Calculated properties

DFT (r2SCAN) run on diamond(111), with one H on each top C atom, recoil ejection of C from the surface, C kicked along the outward surface normal, bonded by 4 C-C bonds, 1.59 Å beneath the topmost atom, 0.88 nm² supercell, T = 0 K (remark: on a coarse k-mesh that may miss the band edges) finished: computed electronic band gap of the surface slab before the recoil impulse = 3.46 eV
DFT (r2SCAN) run on surface formed when 13.5 H atoms per nm² are added to clean Si(100) with p(2×2) dimer buckling, recoil ejection of H from the surface, outermost H atom with 1 H-Si bond to the surface, recoil along the outward surface normal, 1.18 nm² cell, 0 K (remark: on a coarse k-mesh that may miss the band edges) finished: computed electronic band gap of the surface slab before the recoil impulse = 1.91 eV